Calculated properties

Calculations on Np2Zn17 (R-3m) with r2SCAN yield a total magnetic moment per atom of 0.00 Bohr magnetons per atom. Calculations on RhSeI (F-43m) with r2SCAN yield a total magnetic moment per atom of 0.00 Bohr magnetons per atom. Calculations on double perovskite Ba2MgMoO6 with HSE06 yield a total magnetic moment per atom of 0.00 Bohr magnetons per atom. With r2SCAN+rVV10, we obtain for KSrNbTcO6 (F-43m) a total magnetic moment per atom of 0.00 Bohr magnetons per atom. With r2SCAN, we obtain for MgMnNi3Cu (R3m) a total magnetic moment per atom of 0.88 Bohr magnetons per atom. Calculations on Rb4CdAs2 (R-3m) with r2SCAN+rVV10 yield a total magnetic moment per atom of 0.00 Bohr magnetons per atom. Calculations on Sr2MnOsO6 (C2/m) with r2SCAN yield a total magnetic moment per atom of 0.10 Bohr magnetons per atom. With PBE, we obtain for KBa2VS5 (I4/mcm) a total magnetic moment per atom of 0.00 Bohr magnetons per atom. Calculations on Co2F3 (C2/c) with r2SCAN+U (remark: the magnetic order is undecided) yield a total magnetic moment per atom of 0.00 Bohr magnetons per atom. With PBE, we obtain for HfTa2B4 (Immm) a total magnetic moment per atom of 0.00 Bohr magnetons per atom. Calculations on LiY2CuTe4 (Pmc2_1) with r2SCAN yield a total magnetic moment per atom of 0.00 Bohr magnetons per atom. Calculations on Cs2MnF6 (Fm-3m) with PBE yield a total magnetic moment per atom of 0.33 Bohr magnetons per atom. Calculations on Mg4Ir7As6 (Im-3m) with r2SCAN yield a total magnetic moment per atom of 0.00 Bohr magnetons per atom. With r2SCAN, we obtain for Pt3Pb2Se2 (R-3m) a total magnetic moment per atom of 0.00 Bohr magnetons per atom. Calculations on EuPO3 (P-3m1) with r2SCAN+rVV10 (remark: the magnetic order is undecided) yield a total magnetic moment per atom of 1.40 Bohr magnetons per atom. Calculations on Y3BO6 (Cmc21) with PBE0 yield a total magnetic moment per atom of 0.00 Bohr magnetons per atom.